Relaxed structures from a DFT study of these cases:
- a Si vacancy with added 3 H near the interface of SiO2 on Si(001) (model 2)
- a Si vacancy near the interface of SiO2 on Si(001) (model 2)

They can include metastable forms and reference structures, such as a clean host or a free molecule. Learned potentials proposed many of the starting structures, and made any amorphous part.

A periodic cell (H9O84Si166, charge +1), relaxed in r2SCAN:
259
Lattice="12.1738 0 0 0 12.1738 0 0.0833 -0.0539 29.9199" pbc="T T T"
H 12.101 8.181 0.064
Si 9.046 6.956 0.22
Si 7.013 10.753 0.545
Si 4.083 5.248 0.665
O 7.83 7.945 0.666
Si 0.914 0.414 0.814
O 8.569 5.587 0.945
H 3.503 1.231 1.123
Si 10.037 3.015 1.092
O 3.826 6.797 1.058
Si 11.14 7.761 1.099
O 2.021 11.427 1.145
Si 4.888 1.76 1.22
Si 12.174 4.104 1.222
Si 10.889 11.651 1.262
Si 7.291 8.849 1.942
O 2.957 9.103 1.89
Si 6.126 0.058 2.216
Si 8.706 4.591 2.237
Si 1.107 2.339 2.3
Si 4.711 3.76 2.37
Si 3.51 7.651 2.412
Si 9.895 1.156 2.484
Si 12.025 6.072 2.469
Si 10.967 9.662 2.469
Si 2.487 10.569 2.455
Si 6.709 4.27 3.541
Si 5.559 8.002 3.503
Si 7.904 0.666 3.641
Si 9.004 9.194 3.625
Si 4.328 11.501 3.614
Si 2.931 3.009 3.679
Si 1.766 6.681 3.706
Si 10.243 5.461 3.826
Si 0.608 10.231 3.829
Si 11.619 1.819 3.878
Si 6.098 6.128 4.896
Si 3.648 1.167 4.976
Si 7.274 2.475 5.002
Si 2.361 4.842 5.049
Si 9.605 7.354 5.047
Si 4.909 9.716 5.011
Si 8.463 10.999 5.024
Si 0.019 12.113 5.133
Si 10.939 3.66 5.163
Si 1.191 8.437 5.166
Si 4.259 5.483 6.306
Si 1.866 0.571 6.419
Si 5.451 1.823 6.364
Si 9.076 3.042 6.433
Si 7.82 6.71 6.408
Si 11.469 7.893 6.428
Si 3.072 9.102 6.398
Si 6.67 10.363 6.405
Si 10.306 11.548 6.409
Si 0.587 4.278 6.485
Si 4.848 3.664 7.716
Si 3.643 7.278 7.737
Si 6.053 -0.002 7.758
Si 9.703 1.202 7.768
Si 1.219 2.408 7.771
Si 8.461 4.882 7.772
Si 12.11 6.098 7.815
Si 7.239 8.537 7.771
Si 10.907 9.731 7.779
Si 2.456 10.927 7.773
Si 7.881 0.59 9.114
Si 11.553 1.793 9.118
Si 3.037 3.041 9.117
Si 6.643 4.26 9.133
Si 1.802 6.721 9.117
Si 5.415 7.924 9.131
Si 9.071 9.134 9.119
Si 0.597 10.335 9.104
Si 10.286 5.476 9.152
Si 4.247 11.555 9.155
Si 3.643 1.214 10.502
Si 7.245 2.397 10.466
Si 10.911 3.619 10.466
Si 2.412 4.883 10.452
Si 6.039 6.116 10.478
Si 9.679 7.331 10.482
Si 1.196 8.54 10.505
Si 4.81 9.723 10.537
Si 8.49 10.954 10.491
Si 12.168 12.136 10.489
Si 9.075 2.978 11.8
Si 0.582 4.264 11.784
Si 4.228 5.473 11.839
Si 7.851 6.759 11.833
Si 11.5 7.987 11.829
Si 6.652 10.377 11.838
Si 1.828 0.554 11.856
Si 5.452 1.813 11.891
Si 2.976 9.127 11.948
Si 10.342 11.527 11.852
Si 1.225 2.434 13.108
Si 8.402 4.842 13.051
Si 12.047 6.102 13.087
Si 9.695 1.161 13.187
Si 4.877 3.682 13.218
Si 7.305 8.618 13.213
Si 3.645 7.246 13.266
Si 10.96 9.764 13.321
Si 6.009 12.136 13.262
Si 2.411 10.954 13.361
Si 11.578 1.844 14.426
Si 10.169 5.476 14.381
Si 1.61 6.854 14.447
Si 3.061 2.937 14.477
Si 7.868 0.52 14.562
Si 6.713 4.304 14.578
Si 5.511 7.953 14.553
Si 9.101 9.225 14.674
Si 0.574 10.424 14.779
Si 4.261 11.491 14.758
H 2.614 4.007 15.402
H 1.387 5.547 15.497
Si 10.871 3.668 15.704
Si 7.418 2.431 15.811
Si 9.415 7.191 15.803
H 3.767 5.538 15.893
Si 6.429 6.26 15.9
Si 12.139 0.23 16.013
Si 3.696 1.259 15.971
Si 1.131 8.471 16.078
Si 4.867 9.596 16.126
Si 8.486 11.023 16.146
O 7.944 6.725 16.472
Si 0.261 5.076 16.656
Si 11.487 7.226 17.043
Si 4.376 6.149 17.115
Si 10.104 0.299 17.235
Si 5.613 1.99 17.183
Si 9.331 2.613 17.186
Si 1.781 1.052 17.317
Si 3.247 8.273 17.34
Si 6.757 10.011 17.545
O 1.253 4.465 17.765
O 5.483 3.424 17.947
H 2.098 0.008 18.321
O 5.975 0.909 18.333
Si 1.664 3.091 18.572
O 9.097 3.383 18.629
Si 4.42 4.398 18.679
O 11.329 7.449 18.658
O 10.5 9.963 18.767
O 3.026 8.544 18.944
Si 5.997 11.63 19.034
O 3.158 3.45 19.074
Si 10.639 11.508 19.276
Si 7.316 8.473 19.372
O 6.348 7.155 19.489
O 8.886 8.016 19.45
Si 10.423 8.513 19.478
O 4.518 11.314 19.616
O 0.668 3.012 19.827
O 12.151 11.77 19.819
O 5.039 4.938 20.064
Si 8.984 3.13 20.235
O 7.004 11.673 20.3
O 8.096 1.815 20.489
O 9.629 11.798 20.514
Si 5.497 6.371 20.649
Si 3.007 8.304 20.555
H 7.033 9.254 20.592
O 2.387 0.008 20.838
O 10.45 2.814 20.812
O 11.108 8.691 20.917
Si 8.223 0.285 20.996
O 8.325 4.386 21.014
O 4.166 7.244 20.985
O 1.527 7.841 21.005
Si 3.7 11.242 21.009
Si 12.008 2.77 21.188
Si 0.807 12.113 21.179
O 3.292 9.708 21.283
Si 0.084 7.9 21.746
O 0.267 1.335 21.777
O 11.709 6.385 21.828
O 6.436 5.997 21.917
O 4.618 11.712 22.239
O 0.118 3.867 22.313
Si 7.4 4.742 22.315
O 0.632 10.965 22.27
H 8.135 0.185 22.452
O 6.585 3.398 22.729
Si 12.018 5.302 22.977
O 0.139 8.632 23.195
O 8.282 5.172 23.603
Si 12.225 10.213 23.562
O 1.172 5.803 23.724
Si 4.621 0.008 23.784
O 4.974 1.576 23.765
O 10.711 10.743 23.787
Si 6.131 2.637 24.091
O 10.837 5.311 24.058
O 3.154 11.908 24.409
Si 9.457 4.768 24.651
O 5.723 11.407 24.657
O 7.367 1.848 24.796
O 9.604 3.157 24.759
O 8.213 10.637 24.777
O 5.615 6.355 24.95
O 0.967 10.517 24.865
O 3.255 5.197 25.004
O 6.328 8.881 24.959
Si 9.735 11.085 25.033
O 5.528 3.746 25.087
Si 1.675 5.4 25.194
O 9.684 0.525 25.25
Si 8.854 1.903 25.449
Si 6.738 10.389 25.366
Si 4.762 5.093 25.497
Si 2.393 10.984 25.491
O 0.985 3.977 25.599
Si 6.05 7.6 25.885
O 3.306 9.707 25.882
O 9.208 5.441 26.102
O 1.308 6.613 26.209
O 10.316 10.16 26.222
O 2.912 2.464 26.58
O 7.38 7.237 26.729
O 0.449 1.556 26.811
Si 1.372 2.913 26.769
O 4.854 7.906 26.929
O 2.154 11.763 26.884
O 8.742 2.222 27.027
O 6.686 10.531 26.997
O 4.739 5.162 27.113
H 3.616 2.66 27.207
Si 8.276 6.019 27.292
Si 3.73 8.997 27.286
O 12.023 8.497 27.499
Si 1.099 7.43 27.595
Si 11.132 9.868 27.574
Si 0.899 0.233 27.668
O 7.306 4.809 27.787
O 12.007 11.207 27.849
O 2.429 8.299 27.941
O 5.424 2.919 28.089
O 1.108 3.699 28.142
Si 5.767 4.511 28.162
O 5.499 0.294 28.263
O 4.416 10.056 28.316
Si 5.83 10.868 28.361
O 9.27 0.149 28.496
Si 8.858 1.716 28.541
O 9.147 6.594 28.536
O 0.914 6.284 28.744
O 10.004 9.785 28.763
Si 5.851 1.673 29.046
O 1.258 0.749 29.167
O 7.444 1.814 29.314
Si 1.293 4.787 29.299
O 9.861 2.647 29.402
O 5.473 5.132 29.617
Si 9.382 11.09 29.582
O 2.865 4.705 29.749

A periodic cell (H9O84Si166, charge +2, net moment 1 μB), relaxed in r2SCAN:
259
Lattice="12.1738 0 0 0 12.1738 0 0.0833 -0.0539 29.9199" pbc="T T T"
H 12.102 8.184 0.064
Si 9.043 6.955 0.219
Si 7.013 10.753 0.542
Si 4.085 5.249 0.664
O 7.829 7.946 0.666
Si 0.913 0.415 0.815
O 8.568 5.589 0.95
H 3.499 1.23 1.137
Si 10.038 3.016 1.091
O 3.834 6.799 1.058
Si 11.139 7.761 1.095
O 2.022 11.429 1.143
Si 4.885 1.76 1.221
Si 12.175 4.101 1.216
Si 10.889 11.651 1.262
Si 7.291 8.851 1.94
O 2.959 9.103 1.89
Si 6.127 0.058 2.213
Si 8.707 4.592 2.238
Si 1.108 2.34 2.298
Si 4.713 3.761 2.369
Si 3.513 7.652 2.41
Si 9.896 1.157 2.484
Si 12.027 6.071 2.463
Si 10.968 9.661 2.467
Si 2.489 10.57 2.451
Si 6.71 4.268 3.541
Si 5.562 8.002 3.502
Si 7.905 0.666 3.638
Si 9.006 9.195 3.623
Si 4.331 11.501 3.611
Si 2.932 3.009 3.676
Si 1.768 6.68 3.701
Si 10.247 5.463 3.824
Si 0.61 10.23 3.826
Si 11.622 1.819 3.876
Si 6.101 6.128 4.893
Si 3.651 1.167 4.972
Si 7.277 2.474 5
Si 2.364 4.842 5.045
Si 9.61 7.356 5.045
Si 4.912 9.715 5.01
Si 8.466 10.999 5.021
Si 0.023 12.112 5.128
Si 10.943 3.66 5.16
Si 1.195 8.436 5.162
Si 4.262 5.482 6.301
Si 1.869 0.571 6.413
Si 5.453 1.822 6.36
Si 9.082 3.04 6.428
Si 7.825 6.71 6.404
Si 11.474 7.897 6.427
Si 3.076 9.1 6.396
Si 6.673 10.365 6.403
Si 10.311 11.548 6.404
Si 0.591 4.278 6.482
Si 4.851 3.664 7.711
Si 3.649 7.275 7.734
Si 6.056 -0.001 7.756
Si 9.711 1.201 7.763
Si 1.223 2.407 7.766
Si 8.467 4.881 7.766
Si 12.114 6.099 7.81
Si 7.245 8.538 7.766
Si 10.915 9.735 7.78
Si 2.458 10.925 7.767
Si 7.889 0.589 9.107
Si 11.559 1.792 9.115
Si 3.041 3.04 9.11
Si 6.651 4.257 9.125
Si 10.29 5.474 9.147
Si 1.805 6.722 9.111
Si 5.424 7.921 9.128
Si 9.077 9.136 9.115
Si 0.604 10.347 9.108
Si 4.245 11.556 9.148
Si 2.414 4.883 10.443
Si 3.641 1.214 10.497
Si 7.256 2.395 10.457
Si 10.917 3.616 10.461
Si 6.056 6.111 10.472
Si 9.681 7.328 10.476
Si 1.199 8.54 10.499
Si 4.816 9.722 10.527
Si 8.495 10.955 10.487
Si 12.177 12.148 10.501
Si 9.085 2.975 11.798
Si 0.586 4.265 11.778
Si 4.237 5.47 11.818
Si 7.865 6.753 11.839
Si 11.5 7.993 11.822
Si 6.655 10.373 11.83
Si 1.833 0.582 11.877
Si 5.462 1.798 11.869
Si 2.973 9.143 11.936
Si 10.344 11.528 11.851
Si 1.239 2.472 13.145
Si 8.43 4.836 13.061
Si 12.055 6.104 13.074
Si 9.697 1.159 13.187
Si 4.896 3.67 13.18
Si 3.669 7.249 13.243
Si 7.311 8.617 13.207
Si 10.951 9.76 13.317
Si 6.01 12.128 13.253
Si 2.406 10.962 13.363
Si 11.58 1.841 14.432
Si 10.198 5.476 14.414
Si 1.632 6.91 14.376
Si 3.101 2.991 14.493
Si 5.508 7.964 14.545
Si 7.867 0.505 14.556
Si 6.714 4.283 14.555
Si 9.093 9.219 14.675
Si 0.563 10.419 14.77
Si 4.259 11.491 14.754
H 2.8 4.135 15.41
H 1.216 5.466 15.452
Si 7.392 2.411 15.796
Si 10.82 3.612 15.752
Si 6.39 6.235 15.85
Si 9.374 7.184 15.814
Si 12.103 0.213 16.013
Si 3.699 1.272 15.965
Si 1.105 8.455 16.061
Si 4.867 9.59 16.131
Si 8.472 11.01 16.147
O 7.897 6.694 16.455
Si 0.161 5.097 16.571
Si 4.365 6.168 17.123
Si 11.438 7.236 17.053
Si 10.075 0.287 17.249
Si 5.612 1.969 17.188
Si 9.262 2.583 17.21
Si 1.778 1.002 17.286
Si 3.212 8.271 17.322
H 2.26 4.988 17.539
Si 6.755 9.993 17.553
O 1.399 4.5 17.658
O 5.489 3.408 17.957
H 2.108 0.004 18.329
O 5.991 0.898 18.338
Si 1.683 2.999 18.578
O 9.016 3.361 18.639
Si 4.443 4.383 18.687
O 11.337 7.467 18.668
O 10.468 9.97 18.768
O 2.984 8.508 18.926
Si 6.008 11.617 19.04
O 3.147 3.454 19.07
Si 10.627 11.508 19.291
Si 7.32 8.461 19.387
O 6.353 7.144 19.501
O 8.889 8.002 19.46
Si 10.419 8.523 19.491
O 4.524 11.305 19.609
O 0.578 3.131 19.716
O 12.15 11.758 19.808
O 5.023 4.942 20.069
Si 8.934 3.128 20.253
O 7.018 11.653 20.3
O 8.07 1.807 20.543
Si 2.983 8.297 20.547
O 9.636 11.815 20.536
H 7.037 9.246 20.604
Si 5.488 6.379 20.662
O 2.391 0.015 20.799
O 10.422 2.832 20.789
O 11.115 8.732 20.918
Si 8.217 0.271 21.027
O 8.289 4.393 21.019
O 4.152 7.249 20.974
O 1.51 7.825 21.001
Si 3.696 11.24 20.999
Si 11.982 2.829 21.131
Si 0.814 -0.035 21.156
O 3.26 9.71 21.253
O 0.314 1.407 21.67
Si 0.076 7.929 21.759
O 6.409 5.999 21.933
O 11.665 6.432 21.852
O 0.121 3.924 22.24
O 4.605 11.698 22.235
Si 7.38 4.747 22.336
O 0.629 11.049 22.297
H 8.12 0.143 22.479
O 6.569 3.403 22.742
Si 12.003 5.327 22.973
O 0.163 8.684 23.187
O 8.275 5.182 23.608
Si 12.225 10.259 23.574
O 4.965 1.569 23.747
O 1.16 5.816 23.717
Si 4.615 0.001 23.782
O 10.703 10.762 23.787
Si 6.112 2.632 24.101
O 10.83 5.283 24.054
O 3.151 11.908 24.41
O 5.721 11.401 24.646
Si 9.445 4.763 24.658
O 7.346 1.841 24.803
O 9.577 3.151 24.757
O 8.208 10.627 24.773
O 0.958 10.549 24.882
O 3.244 5.211 24.995
O 5.614 6.343 24.954
O 6.319 8.874 24.953
Si 9.724 11.086 25.04
O 5.502 3.736 25.093
Si 1.664 5.407 25.19
O 9.665 0.525 25.26
Si 6.733 10.38 25.362
Si 8.832 1.9 25.458
Si 4.746 5.09 25.502
Si 2.393 10.996 25.505
O 0.973 3.981 25.585
Si 6.045 7.594 25.884
O 3.297 9.711 25.887
O 9.207 5.442 26.105
O 1.294 6.616 26.206
O 10.314 10.16 26.22
O 2.914 2.489 26.537
O 7.378 7.24 26.726
O 0.449 1.561 26.808
Si 1.371 2.918 26.754
O 4.847 7.903 26.923
O 2.164 11.78 26.896
O 8.724 2.226 27.033
O 6.679 10.528 26.992
O 4.722 5.158 27.117
H 3.608 2.62 27.191
Si 8.268 6.02 27.292
Si 3.725 8.994 27.287
O 12.02 8.5 27.5
Si 1.093 7.43 27.596
Si 11.132 9.871 27.574
Si 0.897 0.241 27.669
O 7.295 4.81 27.776
O 12.008 11.21 27.843
O 2.425 8.295 27.941
O 5.421 2.914 28.087
O 1.123 3.703 28.13
Si 5.758 4.507 28.159
O 5.497 0.291 28.263
O 4.414 10.05 28.318
Si 5.826 10.864 28.358
O 9.27 0.152 28.497
Si 8.851 1.718 28.546
O 9.14 6.59 28.537
O 0.909 6.283 28.743
O 10.005 9.789 28.763
Si 5.847 1.669 29.046
O 1.251 0.758 29.169
O 7.439 1.809 29.323
Si 1.294 4.787 29.292
O 9.855 2.65 29.403
O 5.472 5.126 29.616
Si 9.382 11.092 29.581
O 2.861 4.708 29.757

A periodic cell (H9O84Si166, charge +2, net moment 1 μB), relaxed in r2SCAN:
259
Lattice="12.1738 0 0 0 12.1738 0 0.0833 -0.0539 29.9199" pbc="T T T"
H 12.104 8.179 0.068
Si 9.045 6.941 0.212
Si 7 10.746 0.535
Si 4.087 5.245 0.662
O 7.834 7.928 0.679
Si 0.91 0.408 0.81
O 8.575 5.569 0.937
H 3.495 1.229 1.127
Si 10.041 3.003 1.086
O 3.836 6.793 1.069
Si 11.137 7.751 1.091
Si 4.883 1.754 1.212
Si 0.003 4.094 1.21
O 2.011 11.418 1.153
Si 10.881 11.644 1.261
Si 7.285 8.847 1.932
O 2.947 9.094 1.911
Si 6.117 0.048 2.209
Si 8.707 4.581 2.234
Si 1.104 2.332 2.296
Si 4.712 3.753 2.365
Si 3.51 7.644 2.417
Si 9.885 1.144 2.486
Si 12.026 6.061 2.461
Si 10.951 9.648 2.463
Si 2.476 10.563 2.461
Si 6.707 4.261 3.541
Si 5.562 7.994 3.523
Si 7.894 0.658 3.643
Si 8.993 9.185 3.64
Si 4.325 11.498 3.621
Si 2.93 3.001 3.674
Si 1.755 6.666 3.716
Si 10.245 5.452 3.825
Si 0.587 10.228 3.839
Si 11.614 1.818 3.873
Si 6.097 6.116 4.901
Si 3.641 1.162 4.979
Si 7.268 2.468 5.003
Si 9.599 7.339 5.045
Si 4.898 9.708 5.015
Si 8.449 10.992 5.029
Si 2.363 4.827 5.051
Si 12.174 12.109 5.135
Si 10.938 3.654 5.167
Si 1.183 8.427 5.164
Si 4.252 5.476 6.315
Si 1.857 0.571 6.419
Si 5.445 1.819 6.367
Si 9.069 3.037 6.433
Si 7.812 6.703 6.42
Si 11.456 7.886 6.439
Si 3.059 9.098 6.41
Si 6.661 10.36 6.418
Si 10.295 11.545 6.42
Si 0.582 4.273 6.491
Si 4.843 3.657 7.722
Si 3.633 7.268 7.742
Si 6.039 -0.006 7.764
Si 9.692 1.2 7.773
Si 1.214 2.402 7.776
Si 8.458 4.875 7.777
Si 12.11 6.091 7.82
Si 7.227 8.53 7.778
Si 10.894 9.724 7.785
Si 2.438 10.922 7.776
Si 7.872 0.588 9.12
Si 11.545 1.791 9.122
Si 3.03 3.037 9.123
Si 6.634 4.257 9.139
Si 1.791 6.72 9.128
Si 5.402 7.921 9.14
Si 9.059 9.131 9.128
Si 0.587 10.331 9.113
Si 10.276 5.473 9.158
Si 4.237 11.554 9.16
Si 3.633 1.21 10.506
Si 7.236 2.394 10.469
Si 10.908 3.617 10.469
Si 2.407 4.879 10.457
Si 6.032 6.111 10.483
Si 9.672 7.328 10.488
Si 1.187 8.537 10.514
Si 4.795 9.72 10.542
Si 8.478 10.952 10.498
Si 12.156 12.134 10.492
Si 9.066 2.977 11.803
Si 0.573 4.264 11.79
Si 4.217 5.471 11.846
Si 7.84 6.757 11.838
Si 11.49 7.984 11.836
Si 6.641 10.376 11.844
Si 1.818 0.552 11.86
Si 5.444 1.81 11.896
Si 10.334 11.525 11.858
Si 2.967 9.125 11.957
Si 1.218 2.432 13.111
Si 8.394 4.84 13.053
Si 12.038 6.101 13.094
Si 9.687 1.16 13.19
Si 4.872 3.679 13.22
Si 7.294 8.615 13.219
Si 3.635 7.244 13.274
Si 10.952 9.762 13.327
Si 6 12.133 13.266
Si 2.402 10.953 13.367
Si 11.571 1.843 14.43
Si 10.16 5.474 14.385
Si 3.055 2.933 14.48
Si 1.599 6.852 14.458
Si 7.861 0.519 14.567
Si 6.704 4.304 14.583
Si 5.5 7.952 14.559
Si 9.091 9.224 14.678
Si 0.566 10.422 14.785
Si 4.254 11.49 14.763
H 2.607 4.011 15.394
H 1.39 5.551 15.495
Si 10.863 3.668 15.707
Si 7.412 2.431 15.814
Si 9.407 7.189 15.808
H 3.757 5.537 15.897
Si 6.42 6.259 15.906
Si 12.132 0.229 16.017
Si 3.688 1.257 15.975
Si 1.125 8.473 16.087
Si 4.862 9.596 16.131
Si 8.477 11.02 16.151
O 7.936 6.722 16.473
Si 0.252 5.075 16.661
Si 11.479 7.228 17.048
Si 4.366 6.145 17.122
Si 10.099 0.296 17.241
Si 5.606 1.988 17.189
Si 9.324 2.61 17.192
Si 1.774 1.049 17.323
Si 3.243 8.273 17.347
Si 6.751 10.007 17.549
O 1.256 4.461 17.754
O 5.47 3.422 17.947
H 2.093 0 18.32
O 5.976 0.904 18.33
Si 1.655 3.09 18.574
O 9.095 3.382 18.631
Si 4.41 4.394 18.689
O 11.319 7.449 18.661
O 10.481 9.961 18.769
O 3.023 8.547 18.947
Si 5.993 11.628 19.038
O 3.147 3.448 19.081
Si 10.632 11.503 19.284
Si 7.308 8.467 19.38
O 6.336 7.154 19.49
O 8.876 8.008 19.453
Si 10.411 8.511 19.484
O 4.513 11.315 19.614
O 0.642 3.014 19.813
O 12.147 11.758 19.819
O 5.033 4.936 20.07
Si 8.974 3.129 20.239
O 7.002 11.667 20.301
O 8.084 1.814 20.484
O 9.624 11.803 20.518
Si 3.001 8.306 20.56
H 7.024 9.253 20.597
Si 5.488 6.371 20.655
O 2.381 0.007 20.832
O 10.437 2.811 20.823
O 11.1 8.692 20.92
Si 8.216 0.287 20.999
O 8.313 4.387 21.011
O 4.157 7.242 20.988
O 1.519 7.845 21.002
Si 3.695 11.243 21.008
Si 11.998 2.769 21.185
Si 0.803 12.11 21.177
O 3.29 9.709 21.285
Si 0.078 7.899 21.747
O 0.262 1.334 21.768
O 11.705 6.384 21.826
O 6.429 5.999 21.921
O 4.614 11.717 22.237
O 0.119 3.866 22.306
Si 7.393 4.742 22.317
O 0.633 10.967 22.274
H 8.126 0.189 22.455
O 6.579 3.399 22.732
Si 12.017 5.299 22.971
O 0.134 8.63 23.195
O 8.281 5.17 23.602
Si 12.222 10.21 23.562
O 1.172 5.798 23.719
Si 4.614 0.01 23.782
O 4.966 1.578 23.77
O 10.708 10.741 23.786
Si 6.127 2.635 24.093
O 10.838 5.303 24.055
O 3.148 11.904 24.409
Si 9.457 4.765 24.646
O 5.716 11.407 24.656
O 7.362 1.843 24.795
O 9.6 3.153 24.761
O 8.209 10.635 24.773
O 5.613 6.352 24.949
O 0.961 10.511 24.869
O 3.253 5.19 25.006
O 6.323 8.879 24.955
Si 9.73 11.082 25.03
O 5.529 3.742 25.096
Si 1.671 5.394 25.188
O 9.681 0.521 25.255
Si 8.849 1.899 25.446
Si 6.733 10.387 25.356
Si 4.76 5.09 25.496
Si 2.388 10.979 25.488
O 0.982 3.971 25.598
Si 6.048 7.598 25.881
O 3.303 9.701 25.879
O 9.21 5.439 26.098
O 1.304 6.605 26.206
O 10.308 10.157 26.223
O 2.906 2.434 26.572
O 7.379 7.237 26.726
O 0.442 1.55 26.813
Si 1.373 2.902 26.76
O 4.856 7.904 26.93
O 2.149 11.752 26.886
O 8.733 2.216 27.027
O 6.683 10.529 26.992
O 4.735 5.161 27.114
H 3.622 2.666 27.173
Si 8.275 6.017 27.281
Si 3.726 8.99 27.28
O 12.021 8.492 27.5
Si 1.097 7.425 27.588
Si 11.13 9.862 27.568
Si 0.895 0.225 27.663
O 7.307 4.81 27.787
O 2.427 8.291 27.94
O 11.999 11.203 27.856
O 5.426 2.92 28.088
O 1.125 3.69 28.138
Si 5.768 4.512 28.157
O 5.493 0.292 28.261
O 4.41 10.051 28.315
Si 5.819 10.866 28.344
O 9.268 0.141 28.499
Si 8.852 1.709 28.537
O 9.145 6.591 28.531
O 0.909 6.281 28.743
O 10.003 9.774 28.764
Si 5.849 1.67 29.038
O 1.254 0.74 29.167
O 7.441 1.802 29.318
Si 1.295 4.784 29.287
O 9.859 2.634 29.403
O 5.474 5.13 29.617
Si 9.378 11.077 29.572
O 2.86 4.71 29.76
